Computed values

compound; symmetry; theory; V/N [Å³ per atom]
WCr4Ga; F-43m; DFT (r2SCAN); 12.6